First-principles data

Crystal & Symmetry & Case & Theory & Remark & Work function [eV] \\
\hline
PtCoOSe & R3m & (11-20) surface, 9.2 Å film & DFT (PBEsol) & - & 5.14 \\
HfSeTe & P3m1 & sheet, 2 layers & DFT (PBEsol) & doubtful & 4.92 \\
CsCl-type MgY(110) slab & - & thickness t = 16.1 Å & DFT (PBEsol) & - & 3.63 \\
Si$_3$GeC$_2$(010) slab & Cc & thickness t = 10.1 Å & DFT (PBEsol) & - & 4.83 \\
CoNi$_2$Si$_6$(100) slab & Immm & thickness t = 7.5 Å & r2SCAN meta-GGA & - & 5.03 \\
AuCuSn$_8$(010) slab & C222 & thickness t = 11.8 Å & RPBE & - & 3.76 \\
SrAg$_2$(110) slab & Imma & thickness t = 4.1 Å & DFT (PBE) & - & 2.98 \\
WMoTe$_2$Se$_2$ & - & free-standing 2D crystal & optB88-vdW & - & 4.58 \\
trinickel disulfide(0001) slab & R32 & thickness t = 4.7 Å & r2SCAN meta-GGA & - & 5.37 \\
CoNiGe$_2$(010) slab & Pmc2$_1$ & thickness t = 17.9 Å & DFT-LDA & - & 4.50 \\
Au$_2$InGa$_2$ & - & (0001) slab, thickness t ≈ 13 Å (ordered-cell indices), Sn substitution at the outermost Ga sites & DFT (PBEsol) & - & 4.15 \\
TaWC$_2$(010) slab & C2/m & thickness t = 6.2 Å & DFT (PBEsol) & - & 4.46 \\